Computed values

crystal  space group  functional  remark  calculated electronic band gap [eV]
BeK2F4  I-4, No. 82  DFT-HSE06  -  8.2
MoSeBr3  C2/m  DFT-HSE06  -  1.4
PtTbAs  P63mc, No. 186  DFT-r2SCAN  4f levels left out  0.0
Mn2Cu3O6  C2/m, No. 12  r2SCAN+rVV10  -  0.0